Relaxed structures from a DFT study of In on Al's site near the interface of amorphous Al2O3 on amorphous InGaZn4O7

They can include metastable forms and reference structures, such as a clean host or a free molecule. Learned potentials proposed many of the starting structures, and made any amorphous part.

A periodic cell (Al51Ga11In12O155Zn44, charge -1, net moment 1 μB), relaxed in HSE06:
273
Lattice="11 0 0 0 11 0 0 0 25.5228" pbc="T T T"
Al 3.587 1.35 0.022
Zn 3.543 4.376 0.031
Zn 0.538 1.337 0.214
O 5.487 3.894 0.162
Al 10.68 4.579 0.319
Zn 2.246 6.949 0.337
O 8.653 7.742 0.386
Zn 5.053 8.622 0.416
Zn 10.587 7.906 0.536
Ga 6.529 0.542 0.57
In 7.579 5.809 0.725
O 3.16 8.813 0.779
O 6.771 9.758 0.815
Zn 8.598 2.274 1.42
O 2.99 5.6 1.42
O 6.005 7.166 1.424
O 3.96 1.84 1.676
O 10.407 1.529 1.829
O 6.848 1.407 2.146
O 7.751 3.974 2.053
O 10.869 4.458 2.095
O 0.849 7.574 2.131
In 7.698 8.414 2.242
In 5.684 3.219 2.3
Zn 4.449 6.507 2.397
Zn 1.36 5.668 2.584
Zn 2.334 8.884 2.642
O 8.589 6.553 2.677
Zn 10.715 10.89 2.851
Ga 3.048 0.953 3.05
O 9.518 9.349 3.015
O 1.678 10.679 3.024
Zn 0.325 2.788 3.156
O 4.86 4.879 3.349
Zn 10.472 7.674 3.585
O 3.787 7.912 3.625
In 8.899 4.776 3.689
O 6.949 9.584 3.744
O 4.414 0.004 3.828
O 2.175 2.448 3.777
Zn 6.332 0.639 3.881
O 5.493 2.523 4.41
O 1.941 5.459 4.461
Zn 5.218 8.996 4.466
O 10.197 3.373 4.702
In 3.417 3.849 4.695
Ga 8.656 10.011 4.67
O 10.286 0.161 4.827
Zn 5.746 5.745 4.873
O 0.936 8.383 4.866
O 9.937 6.316 5.08
Zn 2.607 7.29 5.093
O 7.555 4.998 5.324
Zn 1.017 10.324 5.28
O 7.679 0.445 5.394
O 6.371 7.388 5.593
Zn 4.296 0.583 5.694
In 0.373 4.829 5.771
Zn 9.435 1.589 5.939
Ga 8.144 6.861 5.94
O 8.936 8.655 5.888
O 4.644 4.66 6.119
O 2.454 0.282 6.187
In 6.449 3.244 6.213
O 5.013 9.779 6.24
In 10.784 7.957 6.618
O 1.846 3.601 6.685
O 3.278 7.718 6.851
Zn 6.614 10.813 6.926
Zn 1.529 1.683 7.033
O 5.398 1.478 7.06
O 8.202 2.481 7.17
Zn 5.366 8.135 7.238
O 0.815 9.518 7.445
Zn 2.902 9.626 7.381
O 0.583 6.184 7.452
O 10.722 1.485 7.614
O 8.713 6.869 7.771
Zn 4.688 5.132 7.999
O 6.25 4.046 8.238
Zn 2.351 6.814 8.252
O 6.753 9.634 8.446
Ga 1.981 3.854 8.543
Zn 4.243 1.207 8.595
Zn 9.715 2.879 8.553
O 5.603 6.767 8.565
Zn 0.07 10.833 8.637
Zn 7.008 2.366 8.812
O 2.576 2.145 8.935
Zn 7.313 5.631 8.851
O 3.86 10.325 8.948
Zn 10.251 5.734 8.957
In 8.331 8.513 9.12
O 3.125 5.132 9.157
O 0.407 4.022 9.438
O 8.798 4.476 9.376
O 9.523 10.12 9.688
O 2.387 7.739 9.887
O 5.697 1.411 9.953
O 8.578 2.045 10.093
Zn 5.705 10.248 10.092
O 10.477 7.124 10.291
O 1.179 10.969 10.266
O 7.546 7.117 10.438
Zn 5.541 7.297 10.416
In 2.856 9.624 10.688
Ga 8.582 0.366 10.811
In 2.151 1.698 10.99
Ga 8.438 3.684 11.117
Ga 1.113 7.263 11.083
Zn 3.484 5.11 11.229
O 4.767 8.859 11.262
Ga 5.421 2.474 11.408
O 6.622 3.89 11.384
Zn 0.411 4.412 11.392
Zn 10.792 9.96 11.388
O 7.19 10.388 11.363
O 3.727 3.191 11.572
Zn 9.003 6.963 11.725
O 3.477 0.322 11.836
O 9.607 4.942 11.865
O 4.952 6.149 11.958
O 1.72 5.771 12.077
O 1.207 8.816 12.058
O 9.797 0.412 12.174
O 0.732 2.661 12.161
O 9.413 8.649 12.668
Zn 6.483 5.312 12.777
O 8.478 2.64 12.906
Zn 4.727 7.855 12.981
Zn 7.753 9.584 13.018
O 5.638 1.625 13.148
Ga 10.197 1.962 13.11
Al 4.114 0.545 13.431
O 8.001 6.239 13.63
Zn 0.033 8.59 13.698
Zn 9.672 5.299 13.807
O 3.012 7.542 13.895
Zn 4.302 3.269 14.026
Al 2.017 6.077 14.031
Ga 7.119 2.428 14.113
Zn 1.565 2.71 14.146
O 6.334 8.326 14.108
O 2.734 4.442 14.243
O 3.186 1.674 14.299
O 6.183 4.069 14.33
O 0.243 6.685 14.254
O 4.225 9.996 14.345
O 0.194 1.267 14.429
O 10.574 3.768 14.394
O 7.217 10.627 14.611
O 1.246 9.648 14.847
Al 7.559 7.322 14.974
Al 2.857 8.932 14.95
Al 5.789 9.762 15.247
Al 0.376 0.02 15.56
O 7.799 1.885 15.765
O 9.013 7.849 15.846
O 9.723 10.437 15.95
Al 8.128 0.18 15.974
Al 5.893 4.769 16.042
O 4.355 5.692 16.005
O 1.845 6.01 16.011
O 4.595 3.247 16.149
Al 10.776 3.8 16.107
Al 2.985 4.424 16.144
Al 0.216 6.707 16.068
O 6.835 6.366 16.244
O 1.504 3.268 16.26
O 5.331 0.168 16.546
O 10.099 5.441 16.587
O 3.176 8.418 16.591
O 6.326 8.89 16.697
O 7.391 4.155 16.95
Al 9.735 8.975 16.943
O 0.904 0.552 17.067
Al 4.845 1.786 17.098
O 0.33 8.194 17.059
O 9.861 2.885 17.22
Al 3.492 6.487 17.386
Al 1.623 2.011 17.523
Al 7.975 2.554 17.506
Al 8.509 5.4 17.503
O 7.732 10.984 17.709
Al 6.399 7.462 17.798
Al 1.918 8.649 17.833
O 3.29 1.54 17.927
O 3.081 4.715 17.932
Al 6.07 10.243 17.963
O 6.176 2.335 18.193
O 5.002 6.561 18.423
O 7.758 6.608 18.576
O 2.414 7.188 18.612
O 9.49 9.429 18.639
O 2.218 10.04 18.823
O 1.095 2.944 18.915
O 8.802 1.891 19.046
O 9.128 4.563 19.047
Al 10.196 3.089 19.068
O 5.968 8.825 19.073
Al 8.939 0.133 19.199
Al 3.324 0.347 19.235
O 5.083 0.14 19.304
Al 2.505 4.184 19.488
Al 5.74 3.078 19.71
O 6.432 4.678 20.033
O 1.118 5.303 20.035
Al 10.005 8.461 20.004
O 3.947 3.089 20.108
Al 8.172 5.605 20.129
Al 5.162 5.909 20.053
O 0.731 8.412 20.092
O 10.659 0.265 20.259
Al 2.012 6.953 20.315
O 9.389 6.932 20.426
Al 1.165 10.148 20.398
O 7.75 10.818 20.508
O 3.543 5.553 20.616
Al 5.021 8.626 20.553
Al 6.1 0.322 20.838
O 2.431 0.426 20.762
O 10.519 3.073 20.898
O 3.293 8.32 20.963
O 5.92 2.048 21.141
O 5.802 7.133 21.159
Al 0.54 4.406 21.404
Al 10.721 1.481 21.627
O 9.498 9.153 21.551
O 5.266 9.984 21.631
Al 4.287 2.616 21.84
O 2.142 3.775 22.019
O 8.346 5.543 21.995
O 1.798 6.628 22.115
Al 9.016 7.31 22.125
Al 8.484 10.531 22.132
O 0.97 10.034 22.311
O 9.177 1.237 22.43
Al 2.332 0.317 22.549
Al 3.253 5.313 22.489
O 3.948 1.138 22.739
Al 2.961 8.054 22.729
O 4.702 4.069 22.812
O 7.568 7.955 22.833
O 1.044 1.607 22.887
O 10.748 4.827 22.947
O 6.865 0.25 22.99
O 4.18 6.789 23.129
Al 5.938 7.207 23.053
Al 8.912 4.602 23.34
O 10.399 7.495 23.253
O 7.528 3.372 23.434
Al 10.705 9.281 23.359
Al 5.027 10.546 23.361
O 3.22 9.854 23.466
Al 7.872 1.639 23.55
Al 0.791 6.351 23.642
Al 1.614 3.258 23.743
O 9.18 10.12 23.765
Al 6.024 4.238 24.014
O 2.253 5.079 24.068
O 5.593 8.84 24.065
O 6.55 5.899 24.197
O 1.928 7.857 24.189
In 7.715 9.011 24.593
O 2.982 2.729 24.735
O 5.018 0.437 25.035
Al 2.125 9.565 25.004
O 0.358 3.148 25.063
O 9.063 4.763 25.118
O 0.322 9.498 25.092
O 7.957 1.399 25.28
O 0.348 6.147 25.409
O 2.154 0.318 25.484

A periodic cell (Al103Ga22In23O310Zn88), relaxed in HSE06:
546
Lattice="11 11 0 -11 11 0 0 0 25.5228" pbc="T T T"
Zn 3.564 4.397 0.023
O -8.789 11.307 0.021
Al 3.583 12.33 0.032
Al -7.364 12.352 0.035
Zn 3.585 15.315 0.094
Zn 2.411 17.817 0.114
Zn 0.567 1.306 0.183
O -2.439 7.748 0.168
Zn 0.541 12.37 0.186
O 5.516 14.836 0.181
O -5.47 14.944 0.165
Al -0.304 4.562 0.319
Al -0.318 15.624 0.326
Zn 2.225 6.98 0.377
Zn -0.484 7.891 0.42
Zn -5.874 8.628 0.369
Zn 5.034 8.646 0.392
O -2.316 18.759 0.403
Ga -4.342 11.49 0.487
O -3.994 9.718 0.564
Ga 6.539 11.546 0.569
Zn -0.368 18.925 0.556
In -3.408 5.822 0.658
O -7.773 8.766 0.745
In -3.443 16.819 0.725
O 3.146 8.848 0.777
O 6.778 9.764 0.809
O 2.988 5.604 1.422
O -4.969 7.188 1.43
O 5.978 7.191 1.388
Zn -2.37 13.266 1.425
Zn 8.611 13.291 1.396
O 3.016 16.611 1.416
O 3.961 12.839 1.685
O -7.027 12.875 1.69
O -0.574 1.536 1.816
O -0.552 12.563 1.838
O -3.221 3.999 2.051
O -0.128 4.456 2.104
O 0.858 7.587 2.09
In -3.238 8.452 2.108
O -4.135 12.339 2.099
O 6.873 12.409 2.148
O -3.212 14.925 2.075
O -0.127 15.511 2.104
In 7.69 8.418 2.227
O 0.825 18.623 2.191
In -5.268 14.192 2.262
In 5.724 14.219 2.303
Zn -6.533 6.534 2.385
Zn 4.455 6.513 2.378
Zn 1.369 16.746 2.537
Zn 1.357 5.686 2.57
O -2.301 6.601 2.561
Zn -8.623 8.872 2.566
Zn 2.338 8.899 2.627
O -2.571 17.511 2.669
Zn -0.261 10.91 2.825
Zn 10.688 10.883 2.792
O -1.46 9.377 2.942
O -9.321 10.666 3.03
Ga -7.942 11.959 3.031
O -1.483 20.342 3.013
O 1.689 10.69 3.053
Ga 3.058 11.963 3.059
Zn 0.347 13.834 3.144
Zn 0.332 2.779 3.151
O -6.106 15.877 3.311
O 4.859 15.883 3.323
Zn -0.524 7.691 3.53
In -2.05 4.826 3.638
O -7.207 7.917 3.624
O 3.791 7.914 3.618
O -4.045 9.571 3.629
O 6.951 9.596 3.732
In -2.093 15.788 3.682
Zn -0.48 18.739 3.66
O 2.18 2.436 3.79
O -6.61 11.011 3.841
O 2.189 13.469 3.782
O 4.416 11.027 3.854
Zn -4.701 11.634 3.851
Zn 6.33 11.651 3.889
O 1.966 5.445 4.44
Zn -5.705 8.931 4.446
O -5.466 13.538 4.362
O 5.551 13.548 4.387
O 1.95 16.49 4.437
Zn 5.24 8.972 4.461
In 3.46 3.847 4.62
Ga -2.362 10.003 4.587
O -0.786 3.392 4.683
Ga 8.651 10.019 4.652
O -0.772 14.414 4.692
In 3.413 14.883 4.662
Zn -5.25 5.723 4.849
O 0.923 8.366 4.849
O -0.729 11.152 4.804
O 10.288 11.177 4.789
Zn -5.222 16.719 4.847
O -1.031 6.288 5.036
O -1.06 17.323 5.036
O 0.936 19.408 4.96
Zn 2.606 7.298 5.076
Zn -9.937 10.361 5.105
Zn 2.617 18.327 5.097
O -3.421 5.021 5.272
Zn 0.996 10.306 5.269
O -3.337 11.415 5.348
O -3.422 15.986 5.343
O 7.687 11.44 5.405
O -4.653 7.369 5.572
O 6.371 7.368 5.58
In 0.397 4.821 5.739
Zn -6.756 11.461 5.731
Zn 4.272 11.517 5.731
In 0.387 15.863 5.739
O -2.069 8.614 5.758
O -2.056 19.647 5.842
Ga -2.876 6.858 5.909
Ga -2.856 17.861 5.928
Zn -1.588 12.519 5.958
Zn 9.43 12.56 5.953
O 4.637 4.64 6.085
O 4.636 15.65 6.097
O -5.911 9.743 6.195
O 5.044 9.751 6.231
O -8.609 11.204 6.224
O 2.423 11.252 6.202
In -4.563 14.212 6.197
In 6.456 14.234 6.197
In -0.255 7.923 6.588
O 1.799 3.571 6.686
O 1.81 14.603 6.667
In -0.249 18.975 6.682
O 3.254 7.718 6.842
Zn -4.374 10.813 6.912
Zn 6.616 10.802 6.933
O 3.259 18.726 6.87
O -5.646 12.455 7.02
O 5.388 12.468 7.04
Zn 1.521 12.677 7.035
Zn 1.515 1.65 7.055
Zn -5.674 8.145 7.247
Zn 5.352 8.124 7.238
O -2.822 13.431 7.159
O 8.206 13.495 7.157
O 0.569 6.159 7.422
O 0.755 9.491 7.427
Zn 2.83 9.597 7.419
O 0.566 17.164 7.434
Zn -8.244 9.581 7.479
O -0.301 1.463 7.621
O -0.293 12.473 7.603
O -2.258 6.917 7.729
O 0.771 20.408 7.67
O -2.255 17.905 7.755
Zn 4.682 5.113 7.973
Zn 4.685 16.135 7.982
Zn 2.334 6.79 8.236
O -4.753 15.033 8.205
O 6.254 15.057 8.198
Zn 2.325 17.807 8.264
O -4.236 9.654 8.45
Ga 1.969 3.834 8.537
O 5.604 6.746 8.547
O 6.754 9.625 8.453
Ga 1.971 14.848 8.527
Zn -1.287 2.871 8.568
O -5.393 6.768 8.551
Zn 0.058 10.821 8.637
Zn -6.763 12.185 8.59
Zn 4.241 12.2 8.591
Zn -1.294 13.856 8.557
Zn 0.04 21.846 8.694
Zn -4 13.367 8.82
Zn 7.006 13.387 8.813
Zn -3.692 16.622 8.844
Zn -3.691 5.64 8.852
O -7.16 10.303 8.94
O 3.844 10.316 8.931
O -8.441 13.122 8.914
O 2.559 13.132 8.894
Zn -0.751 5.731 8.958
Zn -0.751 16.721 8.972
O 3.115 5.121 9.123
In -2.674 8.521 9.14
O 3.117 16.126 9.123
In 8.331 8.518 9.155
O 0.393 4.016 9.426
O -2.212 4.483 9.36
O 0.399 15.01 9.427
O -2.211 15.464 9.351
O -1.481 10.125 9.689
O 9.493 10.135 9.722
O 2.359 7.748 9.852
O -5.312 12.404 9.942
O 5.695 12.417 9.938
O 2.405 18.714 9.909
Zn -5.296 10.246 10.101
Zn 5.7 10.246 10.096
O -2.431 13.041 10.088
O 8.566 13.054 10.092
O 1.179 10.966 10.25
O -0.538 7.131 10.273
O -9.826 10.978 10.301
O -0.531 18.119 10.289
O -3.457 7.104 10.421
Zn -5.471 7.289 10.412
Zn 5.535 7.278 10.405
O -3.456 18.094 10.427
In -8.151 9.616 10.708
In 2.853 9.616 10.688
Ga -2.421 11.367 10.821
Ga 8.56 11.385 10.841
In -8.844 12.697 11.002
In 2.148 12.694 10.976
Ga -2.574 3.691 11.121
Ga 1.101 7.266 11.066
Ga -2.569 14.676 11.118
Ga 1.104 18.262 11.089
Zn 3.477 5.105 11.235
O 4.763 8.843 11.242
Zn 3.474 16.111 11.234
O -6.229 8.856 11.259
Zn 0.407 4.41 11.391
Zn -0.205 9.97 11.396
O -3.806 10.377 11.365
O 7.168 10.398 11.38
Ga -5.588 13.467 11.405
Ga 5.406 13.48 11.398
O -4.387 14.888 11.365
O 6.607 14.901 11.367
Zn 0.411 15.4 11.394
Zn -0.22 20.977 11.428
O -7.285 14.184 11.519
O 3.704 14.184 11.495
Zn -2.007 6.962 11.73
Zn -2.007 17.957 11.737
O -7.504 11.319 11.829
O 3.484 11.319 11.817
O -1.397 4.946 11.855
O 4.949 6.143 11.949
O -1.396 15.931 11.852
O -6.053 6.147 11.953
O 1.208 8.815 12.045
O 1.715 5.775 12.053
O 1.712 16.763 12.07
O 1.2 19.816 12.06
O 0.731 2.668 12.159
O -1.197 11.423 12.171
O 9.781 11.434 12.194
O 0.733 13.653 12.157
O -1.585 8.653 12.655
O -1.587 19.655 12.66
Zn -4.529 5.306 12.788
Zn -4.524 16.3 12.778
O -2.534 2.651 12.897
O -2.53 13.634 12.897
Zn -6.267 7.854 12.989
Zn 4.734 7.853 12.98
Zn -3.247 9.582 13.031
Zn 7.751 9.586 13.028
Ga -0.806 1.987 13.131
O -5.36 12.627 13.141
O 5.629 12.64 13.136
Ga -0.804 12.97 13.123
Al -6.876 11.536 13.431
Al 4.116 11.539 13.417
O -3.001 6.242 13.624
O -2.998 17.239 13.614
Zn 0.03 8.585 13.694
Zn 0.027 19.58 13.711
Zn -1.333 5.295 13.807
Zn -1.329 16.288 13.804
O 3.013 7.542 13.885
O 3.012 18.536 13.893
Al 2.015 6.08 14.034
Al 2.018 17.069 14.038
Zn 1.575 2.704 14.15
O -4.659 8.327 14.113
O 6.341 8.329 14.103
Ga -3.879 13.423 14.119
Ga 7.117 13.427 14.116
Zn -6.687 14.263 14.07
Zn 4.313 14.25 14.087
O 2.734 4.442 14.232
O 0.234 6.677 14.241
Zn 1.567 13.699 14.152
O 2.739 15.431 14.241
O 0.236 17.671 14.245
O -6.772 9.989 14.35
O 4.228 9.992 14.336
O -7.805 12.67 14.291
O 3.184 12.663 14.286
O -4.811 15.068 14.336
O 6.186 15.07 14.344
O 0.211 1.259 14.419
O -0.452 3.748 14.393
O 0.193 12.255 14.432
O -0.446 14.745 14.395
O -3.78 10.632 14.618
O 7.211 10.641 14.609
O 1.243 9.637 14.84
Al 2.859 8.93 14.946
O 1.246 20.637 14.853
Al -3.435 7.319 14.983
Al -8.14 8.922 14.958
Al -3.435 18.319 14.969
Al 5.79 9.766 15.249
Al -5.207 9.762 15.259
Al -10.621 11.017 15.56
Al 0.372 11.006 15.564
O -3.2 12.886 15.77
O 7.803 12.891 15.765
O -1.969 18.84 15.83
O -1.971 7.839 15.854
O 9.722 10.434 15.941
O 4.351 5.696 16.004
O 1.835 6.019 15.997
O -1.28 10.428 15.97
Al -2.87 11.18 15.988
Al 8.13 11.184 15.974
O 4.354 16.686 16.017
O 1.835 16.999 16
Al -0.228 3.793 16.108
Al 2.974 4.44 16.145
Al 0.201 6.717 16.062
Al -0.235 14.78 16.112
Al -5.105 15.777 16.052
Al 5.899 15.772 16.06
Al 0.207 17.698 16.065
O -4.176 6.37 16.244
O -6.405 14.25 16.157
O 4.594 14.24 16.165
Al 2.971 15.43 16.153
O -4.172 17.372 16.234
O 1.502 3.269 16.255
O 1.497 14.261 16.266
O -0.895 5.434 16.586
O -7.819 8.405 16.598
O 3.179 8.421 16.59
O -5.663 11.163 16.556
O 5.326 11.167 16.55
O -0.901 16.425 16.585
O -4.655 8.893 16.706
O 6.348 8.898 16.694
Al -1.259 19.971 16.936
O -3.604 4.156 16.973
Al -1.271 8.969 16.974
O -3.606 15.156 16.963
O 0.33 8.197 17.067
O 0.919 11.537 17.064
O -10.1 11.558 17.066
Al -6.152 12.785 17.102
Al 4.842 12.781 17.121
O 0.332 19.182 17.063
O -1.143 2.891 17.232
O -1.143 13.871 17.239
Al 3.495 6.498 17.393
Al 3.513 17.486 17.404
Al 1.627 2.012 17.524
Al -2.463 5.38 17.529
Al 1.616 13.003 17.532
Al -3.031 13.546 17.52
Al 7.973 13.545 17.517
Al -2.473 16.383 17.521
O -3.262 10.996 17.728
O 7.733 11.003 17.712
Al -4.583 7.456 17.803
Al 6.408 7.463 17.792
Al 1.919 8.658 17.828
Al 1.92 19.64 17.841
O 3.072 4.732 17.928
O -7.707 12.537 17.929
O 3.283 12.542 17.948
O 3.079 15.716 17.94
Al -4.917 10.241 17.978
Al 6.073 10.245 17.963
O -4.827 13.337 18.197
O 6.173 13.339 18.212
O -5.981 6.562 18.445
O 5.009 6.565 18.42
O -3.226 6.596 18.577
O 2.412 7.202 18.622
O -3.23 17.608 18.567
O 2.421 18.179 18.619
O -1.501 20.44 18.631
O -1.522 9.423 18.675
O -8.776 10.04 18.819
O 2.207 10.034 18.844
O 1.102 2.952 18.914
O 1.09 13.938 18.928
Al -0.793 3.088 19.081
O -1.843 4.573 19.079
O -5.003 8.819 19.086
O 5.966 8.829 19.069
O -2.213 12.897 19.078
O 8.81 12.895 19.063
Al -0.809 14.075 19.095
O -1.854 15.565 19.069
Al -2.062 11.138 19.235
Al 8.944 11.136 19.203
Al -7.666 11.342 19.232
O -5.909 11.13 19.319
O 5.077 11.141 19.302
Al 3.315 11.342 19.25
Al 2.511 4.193 19.483
Al 2.501 15.173 19.485
Al -5.259 14.098 19.706
Al 5.738 14.089 19.726
O -4.558 15.694 20.035
Al -0.974 19.473 19.992
O -4.558 4.684 20.059
O 1.128 5.302 20.055
Al -2.823 5.609 20.147
Al -5.816 5.927 20.083
Al 5.17 5.923 20.054
Al -1.014 8.492 20.07
O -7.051 14.105 20.099
O 3.941 14.104 20.125
O 1.136 16.288 20.06
Al -2.819 16.622 20.132
O 0.751 19.411 20.095
O 0.714 8.411 20.152
Al 2.013 6.962 20.328
O -0.343 11.261 20.253
O 10.682 11.259 20.27
Al 2.031 17.945 20.322
Al -9.814 10.145 20.4
Al 1.158 10.148 20.418
O -1.601 17.95 20.414
O -1.671 6.977 20.475
O 7.752 10.821 20.511
O 3.554 5.563 20.62
Al -5.944 8.638 20.57
Al 5.016 8.64 20.553
O -3.246 10.815 20.553
O 3.566 16.578 20.648
Al 6.1 11.327 20.825
O -8.546 11.422 20.767
O 2.425 11.425 20.784
O -0.457 3.059 20.913
Al -4.896 11.348 20.853
O -0.479 14.041 20.937
O -7.677 8.332 20.957
O 3.291 8.328 20.979
O -5.083 13.073 21.134
O -5.151 7.147 21.201
O 5.805 7.15 21.159
O 5.909 13.048 21.152
Al 0.571 4.383 21.416
Al 0.546 15.383 21.421
O -1.484 20.165 21.539
Al -0.26 1.467 21.639
O -1.507 9.178 21.643
O 5.26 10.001 21.629
O -5.691 9.984 21.657
Al -0.263 12.436 21.66
Al -6.72 13.634 21.837
Al 4.278 13.619 21.854
O 2.178 3.755 22.032
O -2.636 5.511 22.021
O -2.646 16.586 21.996
O 1.821 6.619 22.131
Al 8.488 10.519 22.134
O 2.152 14.798 22.066
O 1.814 17.645 22.125
Al -1.98 18.352 22.108
Al -1.979 7.263 22.195
Al -2.596 10.504 22.22
O -9.981 10.014 22.327
O 0.902 10.1 22.346
O 9.191 12.229 22.434
Al 3.272 5.318 22.493
O -1.77 12.138 22.522
Al 3.271 16.339 22.511
Al -8.63 11.314 22.55
Al 2.321 11.326 22.572
Al 2.974 8.048 22.747
Al -8.036 8.092 22.712
O 7.571 8.003 22.816
O -7.03 12.15 22.75
O 3.94 12.147 22.766
O -6.281 15.081 22.816
O 4.703 15.07 22.832
O 1.065 1.588 22.912
O 1.056 12.635 22.926
O -0.222 4.799 22.961
Al 5.95 7.231 23.044
O -3.366 7.881 23.029
O 6.876 11.238 23.008
O -4.164 11.343 22.985
O -0.244 15.858 22.954
O 4.198 6.79 23.142
Al -5.035 7.202 23.091
O -6.81 6.843 23.169
Al -2.05 4.544 23.335
O -0.566 7.48 23.261
Al -2.084 15.657 23.347
O -0.61 18.52 23.262
Al -0.407 9.298 23.351
Al -5.918 10.571 23.377
Al 5.028 10.553 23.36
O 7.537 14.347 23.437
O -3.442 14.411 23.407
Al -0.263 20.299 23.385
O -7.719 9.857 23.489
O 3.202 9.857 23.464
Al -3.103 12.685 23.539
Al 7.887 12.617 23.554
Al 0.764 17.379 23.62
Al 0.818 6.345 23.652
Al 1.646 3.252 23.757
O 9.202 10.122 23.77
Al 1.627 14.275 23.767
O -2.056 9.94 23.88
Al 6.031 15.195 24.021
Al -4.952 15.265 23.997
O 2.268 5.072 24.077
O -5.232 8.866 24.078
O 5.595 8.854 24.058
O 2.297 16.123 24.109
O -4.499 5.861 24.236
O 1.936 7.851 24.212
O -4.416 16.924 24.184
O 1.906 18.906 24.161
Al -3.301 8.872 24.542
In 7.732 9.013 24.598
O -7.979 13.728 24.75
O 2.977 13.726 24.769
Al -8.836 9.566 25.018
Al 2.086 9.567 24.987
O 5.019 11.433 25.048
O 0.392 3.133 25.082
O -1.922 4.717 25.116
O 0.274 9.514 25.059
O -5.94 11.417 25.073
O 0.367 14.193 25.081
O -1.933 15.807 25.128
O 0.351 20.544 25.123
O 7.976 12.394 25.287
O -2.979 12.477 25.261
O 0.34 6.136 25.415
O 0.38 17.178 25.413
O 2.135 11.317 25.492
